Calculated properties

crystal, space group, system, functional, remark, result
"fluorinated bixbyite Y2O3(111), with 9.3 F per nm²", -, "etch step *YF2 + *O + HF(g) + H2O(g) → *YF2-F + *O-H + H2O(g) (HF splitting its H-F bond over YF2 and O, with H2O as the proton's relay), at a site with one Y that starts bonded to O at 2.20, O at 2.22, O at 2.28, O at 2.33, F at 2.29 and F at 2.38 Å, 1.94 nm² cell", RPBE//r2SCAN+rVV10, "not checked against measurements; no saddle was found; the barrier from the intact adsorbed state is unknown; the surface has many forms, and lower ones may exist", "effective barrier (largest energy rise from an earlier to a later state along the pathway, including desorption) 0.36 eV"
GaAs, F-43m, "ordered alloy with Sn on 1 of 8 Ga sites, neutral Ga7SnAs8 cell of symmetry F-43m, in tension along [111], other stresses relaxed", RPBE, -, true stress σ at a tensile strain of 15% 8.13 GPa; true stress σ at a tensile strain of 16.2% 8.07 GPa; true stress σ at a tensile strain of 17.5% 7.80 GPa
alpha-cristobalite SiO2 (101) surface carrying 4.9 × 10¹⁴ single silanols/cm², -, "loss peak (mostly the O-H stretch of hydrogen-bonded OH bonded to Si) in the infrared difference spectrum (after less before, reacting groups only, field normal to the surface, 20 cm-1 line width) of the step O-HfCl3* + N2H4 → O-HfCl2(NHNH2)* + HCl (earlier: HfCl4 binds at O-H and loses Cl as HCl), 1.6 nm² cell", r2SCAN+rVV10, such values missed their lab check in r2SCAN+rVV10; the product may have lower forms, harmonic frequency 3634 cm^-1
gas-phase protolysis Cu(acac)2 + H2O2 → Cu(acac)(OOH) + Hacac, -, "Hacac: acetylacetone (enol), acac: acetylacetonate", PBE0-D3(BJ)//ωB97X-D3(BJ), the same calculation in ωB97M-V missed its lab check on transition metals' reaction enthalpies, enthalpy change of the reaction at 298 K 74.4 kJ/mol
amorphous In-Zn oxide (In:Zn = 1:1), -, H on metal at an O vacancy holding one H (charge +1), r2SCAN, "such values missed their lab check, which had only other elements; a learned potential made the glass; some sites aren't minima in HSE06; some sites include a lasting rearrangement of the glass", "size of the quadrupole coupling C_Q of ²H, mean over the 6 sites where it's bonded to 1 In and 1 Zn 0.048 MHz; size of the quadrupole coupling C_Q of ²H, mean over the 3 sites where it's bonded to 1 In and 2 Zn 0.041 MHz"
clean Ru(0001), -, "band of the skeletal bend at C bonded to O, two Ru and W (mixed with the W-C stretch of C bonded to O and W; the 2nd highest in wavenumber of 3 such; one mode per cell) at the reacting site after the step W(CO)6 → W(CO)5* + CO*, 1.0 nm² cell", r2SCAN+rVV10, the product may have lower forms, band composition (share of the assigned motion) 29 %
the aqueous oxidation of the Si-H bond of Si(SiH3)3-H (a cluster model of silicon) by HO2⁻, -, "6 further explicit waters, etchant at 1 mol/L, one-step oxidation", PBE0-D3(BJ)/SMD//B3LYP-D4, this method missed its lab check, "Gibbs energy change ΔG for forming the prereaction complex from the separated reactants at 25 °C 21.9 kJ/mol; Gibbs energy of activation Δ‡G at 25 °C referenced to the separated reactants (Si–O and H–O bond making, Si–H and O–O bond breaking) 88.8 kJ/mol; ΔGPC relative to isolated reactants (T = 25 °C) -396.6 kJ/mol"
silicon vacancy close to the Si(111)/Si3N4 interface, -, "1.7 Å into the Si from interface 1, at a site bonded to 4 Si", HSE06, one site in one model; one charge is only metastable; this method missed its lab check, "Fermi energy relative to the Si VBM at which charge states -1 and -2 are equally stable 1.17 eV; separation of the Si conduction-band bottom from the -1/-2 charge-state transition level, E_CBM − ε -0.04 eV; defect level (-1/-2) above EV of a-Si3N4 2.65 eV; Ec − E(-1/-2), amorphous Si3N4 1.79 eV"
monoclinic ZrO2, P2_1/c, "Rh dopant on a Zr site (Rh(Zr)), charge +2, spin 3/2, about C1 symmetry, nucleus: O with 3 Zr at 2.06 to 2.14 Å, 5.25 Å from the atom with the most spin", HSE06, "a lower, rearranged state exists", ¹⁷O isotropic hyperfine coupling constant -2.68 MHz; anisotropic part b of the ¹⁷O hyperfine interaction (A∥ = a_iso + 2b) -3.25 MHz; spin-up minus spin-down electron count in the atom's Voronoi cell 0.057 electrons; local s-channel spin population (PAW-sphere projection) 0.001 electrons; p-orbital spin population in the atom's PAW sphere 0.051 electrons
O adatom on Ir(110), -, -, r2SCAN+rVV10, not checked against measurements; the program warned about an electronic state; the slab's magnetism may be an artefact, ΔE_ads from the free atom (negative = exothermic) -5.386 eV
HfO2/SiO2 doped with La on (001)-oriented Si, -, "O vacancy with added H (charge +1; at the SiO2/HfO2 interface nearest the channel's upper face; nearest its centre are H at 0.0 Å, Si at 1.5 Å and O at 2.5 Å) in a stack", PBEsol on HSE06 geometries, atoms' shifts narrowly missed their lab check; one small model of the interface; includes a wider rearrangement of the stack; atoms move off their sites, "defect-induced initial-state O 1s core-level shift for one atom 3.5 Å from the defect center 0.12 eV; initial-state ΔBE(O 1s) due to the defect (single atom, lower ΔBE of 2 site types 3.7 Å from defect center) -1.69 eV; initial-state O 1s core-level shift (CLS) in binding energy due to the defect for a single atom at 3.7 Å from its centre (higher in value of 2 inequivalent sites there) 0.23 eV; defect-induced initial-state Si 2p core-level shift for one atom 3.7 Å from the defect center 0.25 eV"
zincblende GaP, F-43m, "P vacancy defect (Vac(P)), net spin 0 μB at charge +3 and 1 μB at charge +2", r2SCAN, one charge is never the lowest (negative U); one charge would lose its carrier to a band, configuration coordinate displacement ΔQ for the +3/+2 transition 4.28 amu^½ Å; ΔR_max between charge states +3 and +2 0.26 Å
cleavage of the Si–O bond in the Al silicate model cluster SiF3-OAl(OH)2(H2O) by aqueous H3PO4, -, "3 further explicit waters, etchant at 1 mol/L, associative path", LC-ωPBE-D3(BJ)/SMD//B3LYP-D4, "this method missed its lab check; includes the metal's uptake of water; the metal may hold too few waters; forms with a further bridge, which can be much lower, were left out", "Gibbs energy ΔG at 25 °C of the third intermediate (an adduct) referenced to infinitely separated reactants -29.0 kJ/mol; Gibbs free energy of the fourth transition state (H transfer) relative to the separated reactants at 25 °C -5.5 kJ/mol; G(INT4, adduct) − G(separated reactants) at 25 °C -29.1 kJ/mol; relative free energy of transition state 5 from the separated reactants, Si–O dissociation and H transfer, 25 °C 9.7 kJ/mol; ΔGPC relative to isolated reactants (T = 25 °C) -18.0 kJ/mol"
"hydroxylated monoclinic HfO2(-111), with 2.3 terminal OH and 2.3 bridging OH per nm²", -, "surface O atom (bonded to Hf, and to Hf of the adsorbate; 0.1 Å above the adsorbate-free surface's top heavy atom) beside reacted Hf(NEt2)4 (turned into C16H41HfN4 (with H from the slab, on O)), coverage 0.57 per nm²", r2SCAN+rVV10, other products may be lower, d_O-Hf 1.94 Å; distance from surface O to the bonded Hf atom of the adsorbate 2.01 Å
"one H2O molecule on free-standing graphene with a 16-atom hole (four rings, fused as in pyrene) whose 10 rim atoms each carry one F", -, in its physisorption well, r2SCAN+rVV10, the spin state depends on the k-mesh, total spin magnetic moment 0.16 μ_B
amorphous InGaZnO_x (In/Ga/Zn molar ratio 5/1/6), -, "Zn atom (bonded to 4 O; 3.74 Å from the defect) (the lower in coupling of 2 such) at interstitial H (charge -1; as a hydroxyl; nearest metals Zn at 2.5 Å, Zn at 2.6 Å, Ga at 2.7 Å, In at 2.7 Å and In at 2.8 Å)", LAK on r2SCAN geometries, "such values missed their lab check; a learned potential made the glass; it may ionize in a larger cell; metals trap two of the electrons, and in HSE06 such forms are almost never as stable as charge +1; includes a lasting rearrangement of the glass; the sign means little, as η is near 1", C_Q(⁶⁷Zn) 25.1 MHz